Simulation summary

Within HSE06, threefold vacancy beside Sc in HfO2 at Δμ(O) = −3 eV is found to have a relaxation energy of the first electron of 1.18 eV, an optical depth of the first electron of 2.92 eV and a binding energy of 0.913 eV.